First-principles data

Calculations on SbSeTl₂ (space group P4/mmm) with r²SCAN+rVV10 yield a shear modulus of 22 GPa and a modulus of elasticity of 58 GPa. With the study of a defect (r²SCAN, against HSE06's band edges), we obtain for H in an interstitial position in GeMg₂N₄Sn (space group Pmn2₁) a mid-gap defect formation energy in the most favourable chemical-potential limit of 0.58 eV. Calculations on Ag₁₃Zn₂ (space group P-1) with DFT (r2SCAN) yield a shear modulus of 20 GPa and a modulus of elasticity of 56 GPa. With DFT-PBEsol, we obtain for Pt9Ag17As (space group R3m) an incompressibility of 157 GPa. Calculations on Al₆Cu₆Mg (space group Immm) with DFT (r2SCAN) yield a volume of 14 Å³ per atom. With r²SCAN+rVV10, we obtain for GaSr (space group R-3m) a total magnetic moment per atom of 0.0 Bohr magnetons per atom. Calculations on I₆TaV (space group R3) with hybrid DFT (HSE06) yield a computed bandgap energy of 1.1 eV. Calculations on C₆N₆O₃ (space group P6₃/m) with r²SCAN+rVV10 yield a density of 1.77 g/cm3, an energy relative to competing phases of 238 meV atom⁻¹ and a cohesion energy of 5.77 eV per atom. With DFT (r2SCAN), we obtain for CNbV₂ (space group Cmcm) an equilibrium crystal shape (ECS) elongation of 1.01, a degree of flatness of the equilibrium particle shape of 1.106, an area fraction of the dominant facet family in the Wulff shape of 18 %, an average surface energy γ_avg of the Wulff particle of 3.03 J/m^2, an energy of formation for a particle 5 nanometres in size of -0.144 eV per atom and a Wadell sphericity of the Wulff polyhedron of 0.97. With DFT (r2SCAN), we obtain for Zn2GeS4 (space group I-4) a formation enthalpy of -0.7 eV per atom. With DFT (r2SCAN), we obtain for AsGe₂Ta₅(101) (space group I4/mcm) a surface energy per unit area of 1.8 J/m^2. With HSE06, as a correction to r²SCAN+rVV10, we obtain for zinc-blende cadmium selenide(110) (space group F-43m) an IP_HSE06 of 6.21 eV and a hybrid-functional (HSE06) electron affinity at the most stable facet of 4.63 eV. When CdSe (hexagonal, P63mc) is measured, the electron affinity is 4.95 eV. When CdSe (phase not stated) is measured, the ionisation energy is 6.62 eV (single crystal, (110) face, 1x1 surface).